Calculated properties

At the LAK ΔSCF on r²SCAN geometries level, an O atom (neighbours Ga at 1.81 Å (which has 4 O), Ga at 1.92 Å (5 O), In at 2.19 Å (6 O); 1.67 Å from the defect) at an O vacancy (charge +2; the missing O was bonded to 3 Ga; nearest metals Ga at 2.0 Å, Ga at 2.1 Å, Ga at 2.2 Å, Zn at 2.7 Å and Zn at 3.1 Å) in amorphous phase of In-Ga-Zn-O with 1:2:1 cation stoichiometry (remark: not checked against measurements; a learned potential made the glass; without the cell's charged background, about 0.2 eV higher per unit of positive charge) shows an O 1s core-level shift (CLS) from the mean O binding energy in the pristine film of 0.25 eV.

According to DFT (PBEsol), Si-doped rutile TiO<sub>2</sub> (1 Si replacing Ti in 8 formula units) ((110) film clamped to the lattice of IrO2, space group Cm, the ideal rutile cell's axes a ≤ b) (remark: the same calculation in PBEsol on the r2SCAN+rVV10 structure missed its lab check; for one orientation of the dopants) has an ε<sub>∞</sub>,aa of 6.80, an ion-clamped dielectric constant along b of 6.80 and an electronic (ion-clamped) permittivity along c of 6.86.

According to r²SCAN+rVV10, a single Rh adatom on bare InAs(110) (remark: the adatom is metastable, as it's lower once it enters or rearranges the surface; it lies within the top layers, so is no ordinary adatom) has a closest In separation at the energetically most favourable adsorption site of 2.59 Å, a height h at the preferred adsorption site, above the top atom of the clean surface of -0.63 Å, a Bader partial charge at the energetically preferred site of -0.25 e and a magnitude of the Hirshfeld atomic spin population N↑ − N↓ of the adatom at the minimum-energy site of 0.59 μB.

At the ωB97M-V//ωB97X-D3(BJ) level, gaseous FeBr(CO)3 (name: bromotricarbonyliron) (remark: a ground state's spin is unsure) shows an E<sub>el</sub>(quartet) − E<sub>el</sub>(doublet) of -0.05 eV.

At the ωB97M-V//ωB97X-D3(BJ) level, the gas-phase dissociation BBr3(OMe2)⁻ (in loosely held pieces) → BBr3⁻ + Me2O (remark: not checked against measurements) shows a ΔE<sub>diss</sub>(0 K) of 1.80 eV.

According to a collision-limit estimate on CCSD(T)//PBE0-D3(BJ), the gas-phase reaction Zr(SiH3)Cl3 → Zr(SiH3)Cl2 + Cl (remark: not checked against measurements) has a log10(k∞,max/s⁻¹) at 200 °C of -36.8, a log10(k∞,max/s⁻¹) at 300 °C of -27.3 and a log10(k∞,max/s⁻¹) at 400 °C of -20.6.

At the ωB97M-V/SMD//B3LYP-D4 level, aqueous-phase scission of the silicon–germanium bond in Si(GeH<sub>3</sub>)<sub>3</sub>-GeH<sub>3</sub> (a molecular model for SiGe) by HF (3 further explicit waters, etchant at 1 mol/L, associative path) (remark: this method missed its lab check; no saddle was found, so a constrained structure stands in for it) shows an electronic energy of the silicon–germanium bond cleavage transition state (TS2) referenced to the infinitely separated reactants of 71.3 kJ mol⁻¹.

At the ωB97M-V/SMD//B3LYP-D4 with 12 explicit outer waters level, aqueous [Ga(C6H5O7)(H2O)3] (octahedral, singlet, ligand bound by 1 alcohol O and 2 carboxyl O, protonated at carboxyl O; ligand, in any protonation state: citrate) shows a net IAO charge on the outer-sphere waters of 0.15 e.

According to r²SCAN+rVV10, Be on W's site in 2H-WSe2 [P63/mmc] has a nearest-neighbour distance d<sub>NN</sub> of Be (neighbour: Se), charge 0 of 2.16 Å, a displacement of Be from the lattice site in charge state 0 of 0.81 Å, a nearest-neighbour distance d<sub>NN</sub> of Be (neighbour: Se), charge -1 of 2.15 Å and a displacement of Be from the lattice site in charge state -1 of 0.77 Å.

At the ωB97X-D3(BJ) level, gaseous SnH3(SiH3)⁻ (doublet, anion of: trihydrido(silyl)tin) (remark: the ion is at best metastable) shows a min. Sn-H distance (centre to ligand) of 1.750 Å, a maximum Sn–H distance (central atom to ligand) of 1.830 Å, a d(Sn–Si) of 2.751 Å, a smallest H–Sn–H bond angle of 97 °, a largest H–Sn–H bond angle of 100 ° and a θ<sub>min</sub>(H–Sn–Si) of 100 °.

According to PBE0-D3(BJ), the gas-phase reaction BH2Ph → BH2 + Ph has a B-C bond distance to the departing ligand in the reactant complex of 1.531 Å, a cumulative Wiberg-Mayer bond order of the leaving ligand to the remaining fragment of 1.10, a relaxed force constant (1/compliance constant) of the scissile bond of 437 N/m, a net Bader charge on the leaving group in the reactant of -0.65 e and an electronic dissociation energy with fragments kept at their geometries in the reactant of 533 kJ mol⁻¹.

According to r2SCAN meta-GGA, cleavage along a (110) plane decorated with H interstitials in cubic Mo [Im-3m] (3.56 H per nm² or 1 per 4 primitive cells of the plane, neutral cell, cut between atomic planes 2.23 Å apart) has an unrelaxed separation energy at an opening displacement of 2.2 Å of 5.021 J/m^2 and an unrelaxed cleavage energy at full separation of 5.596 J/m^2.

At the a collision-limit estimate on ωB97M-V//PBE0-D3(BJ) level, the gas-phase reaction SiMe3(CH2tBu) → SiMe3 + CH2tBu (remark: not checked against measurements) shows a log10(k∞,max/s⁻¹) at 200 °C of -21.3, a log10(k∞,max/s⁻¹) at 300 °C of -14.0 and a log10(k∞,max/s⁻¹) at 400 °C of -8.9.

According to r²SCAN-D4//ωB97X-D3(BJ), the gas-phase dissociation SiI(NMe2)3 → SiI(NMe2)2 + NMe2 (remark: not checked against measurements) has a BDE at 0 K of 3.69 eV.

At the PBEsol + Kubo-Greenwood level, randomly placed Mo atoms on Ta sites in Ta2N [P-3m1] (3.0 per 100 lattice sites, or 5% of the Ta sites, atoms at rest, averaged over directions) (remark: not checked against measurements; the extrapolation to zero broadening is over 20% unsure) shows a residual resistivity ρ<sub>0</sub> of 13.6 μΩ-cm and a residual resistivity per unit defect concentration of 4.5 μΩ cm per % of sites.

According to r²SCAN+rVV10//rev-vdW-DF2, N<sub>2</sub>H<sub>4</sub>(ads) → 2 NH<sub>2</sub>(ads) on Ru(10-11) (remark: not checked against measurements) has a ΔE of reaction with adsorbates at infinite separation of -2.21 eV.

At the r²SCAN+rVV10 level, a vacuum-separated Hf<sub>0.5</sub>Zr<sub>0.5</sub>O<sub>2</sub> (001) slab containing 4 cation planes and constructed from the nonpolar orthorhombic structure (space group Pbcn) (indexed on a 5.0 × 5.7 × 5.2 Å cell, Hf and Zr in alternate planes, bare) (remark: not checked against measurements) shows a surface energy γ (mean of both faces) of 1.92 J/m^2, a ΔE<sub>tot</sub> w.r.t. the bulk P21/c phase of 976.7 meV per cation, an energy of the parent bulk crystal relative to the bulk monoclinic (P21/c) phase of 131.8 meV per cation and an unsigned vacuum potential jump ΔV<sub>vac</sub> between opposite faces of 0.00 eV.

According to RPBE//r²SCAN+rVV10, the reaction 1/2 F2(g) → F(surface) on initially bare Ge(100), with buckled dimers (p(2×2)), after adsorbing 3.1 F per nm² (1.28 nm² cell) (remark: r2SCAN+rVV10 missed its lab check on metals) has an average ΔE of reaction over the coverage range from zero to the present coverage of -3.34 eV and a mean energy of reaction for raising the coverage from 1.6 per nm² to this value of -3.30 eV.

At the r²SCAN+rVV10 level, anatase TiO2 with 7 Ge for Ti in 8 formula units (one quasi-random cell, stress-free, space group P-42m) (remark: not checked against measurements) shows a fraction of O character at the top of the valence band of 0.97, a Ge contribution to the conduction band minimum of 0.58 and an O contribution to the conduction band minimum of 0.40.

According to r2SCAN meta-GGA, an excess Co atom in non-crystalline HfO<sub>2</sub> (charge +1, mean over cells' lowest sites) (remark: this method missed its lab check; a learned potential made the glass) has a shortest interatomic distance from Co of 1.93 Å.

At the r²SCAN ΔSCF level, a carbon–vacancy defect pair (C<sub>Si</sub>–Vac<sub>N</sub>) in β-Si<sub>3</sub>N<sub>4</sub> [P6<sub>3</sub>/m] (charge +3, on the N site with 3 Si at 1.73 Å, atom: C with 3 N at 1.38 to 1.40 Å, part of the defect) (remark: such values missed their lab check; less sure, as charge may have moved towards the hole) shows a C 1s core-level shift with respect to C_Si in the 0 charge state of 0.82 eV and a C 1s XPS shift due to final-state effects (referenced to carbon substituting for silicon in the 0 charge state) of -0.13 eV.

At the B3LYP-D4/C-PCM with no outer waters level, aqueous [Cr(H2PO4)(H2O)5]²⁺ (octahedral, quartet, ligand bound by 1 phosphoryl O, protonated at phosphoryl O ×2; ligand, in any protonation state: phosphate) shows a maximum harmonic frequency ω<sub>max</sub> of 3787 cm^-1.

According to HISS, H at an interstitial site in low-density amorphous InGaZnO<sub>4</sub>, ρ = 5.24 g cm⁻³ (mean over sites, Fermi level at the conduction band minimum, against ½H2) (remark: a learned potential made the glass; not checked against measurements) has a formation energy at charge +1 of -0.32 eV and a q = -1 formation energy (hydride-only data for q = -1) of 0.54 eV.

According to HSE06 hybrid DFT, Hf on Li's site in ferroelectric LiNbO3 [R3c] (with the pure elements as reservoirs) (remark: a hybrid suits this metal reservoir poorly; not checked against measurements) has a defect formation energy with E<sub>F</sub> halfway between the VBM and CBM of -5.46 eV, a most stable charge state with the Fermi level at midgap of 3 e, a formation energy at the VBM for charge state +3 of -13.30 eV and a formation energy at the VBM for charge state +2 of -8.98 eV.